First-principles data

1. neutral Ca atom interacting with a neutral Rb atom in vacuum, lowest electronic state found, unrestricted calculation: scalar-relativistic LDA (remark: unlike r2SCAN's) net number of unpaired spins at a separation of 1 Å 1
2. gas-phase reaction CoCl2(tmeda) + HF → CoFCl(tmeda) + HCl, tmeda: tetramethylethylenediamine: transition-state theory on ωB97M(2)//PBE0-D3(BJ) (remark: not checked against measurements; the saddle lies below the separated products; the barrier from the reactants' complex may be much higher) decadic logarithm of the rate per molecule (s⁻¹) at T = 200 °C with 100 Pa of the co-reactant 0.3, decadic logarithm of the rate per molecule (s⁻¹) at T = 300 °C with 100 Pa of the co-reactant 0.7, decadic logarithm of the rate per molecule (s⁻¹) at T = 400 °C with 100 Pa of the co-reactant 0.9
3. reaction Mo((CH3)3CN)2(N(CH3)2)2(g) + 4 O2(g) → Mo(s) + 2 CH3C(CH2)CH3(g) + 4 CO2(g) + 7 H2(g) + 2 N2(g): rev-vdW-DF2 (remark: this method missed its lab check, putting depositions too far uphill) ΔE_el for the reaction -12.03 eV, reaction free energy at 200 °C with each gas at 1 bar -19.77 eV, reaction free energy at 300 °C with each gas at 1 bar -21.06 eV, reaction free energy at 400 °C with each gas at 1 bar -22.37 eV
4. amorphous phase of In-Ga-Zn-O with 2:1:1 cation stoichiometry, In atom (with a share of the trapped electrons; neighbours O at 2.09, 2.13, 2.18 and 2.41 Å; nearest metal In at 2.86 Å; 1.47 Å from the defect) at an O vacancy (charge 0; the missing O was bonded to 3 In and 1 Ga; nearest metals In at 1.5 Å, In at 1.9 Å, Ga at 2.4 Å, In at 2.8 Å and Zn at 3.2 Å): DFT-r2SCAN (remark: such values missed their lab check, which had only other elements; a learned potential made the glass; includes a lasting rearrangement of the glass) nuclear quadrupole interaction constant C_Q(¹¹⁵In) 251 MHz, asymmetry η_Q of the quadrupole coupling tensor 0.06